Calculated properties

Experimentally, GaN (P63mc) has an ionisation energy of 7.5 eV (p-type; sum of electron affinity and band gap). Within r²SCAN, the (21-30) surface of wurtzite GaN in P63mc (ending in GaN over GaN, from the bulk band edges) is found to have a valence band maximum below the vacuum level of 6.02 eV.
Within r²SCAN+rVV10, the (001) face of BaS3 (barium trisulfide) in No. 113 (top layer 2 S, then S, from the bulk band edges) is found to have a valence band maximum below the vacuum level of 6.09 eV.